1-octanethiol adsorbed on methyl-terminated amorphous SiO₂ with residual OH (2.8 Si-CH₃ and 1.4 OH per nm²), a model of SiOCH (cell footprint 2.90 nm²) was studied in transition-state theory on HSE06-D3(BJ)//r2SCAN+rVV10 (remark: not checked against measurements; one patch of a glass that a learned potential made; the slab may have a lower form), where its activation energy for molecular desorption from the Arrhenius equation at 250 °C equals 0.90 eV, its 150 °C rate constant for desorption as the intact molecule, as log10(k/s⁻¹) equals 8.0, its 250 °C rate constant for desorption as the intact molecule, as log10(k/s⁻¹) equals 10.1, its 350 °C rate constant for desorption as the intact molecule, as log10(k/s⁻¹) equals 11.5 and its 450 °C rate constant for desorption as the intact molecule, as log10(k/s⁻¹) equals 12.4.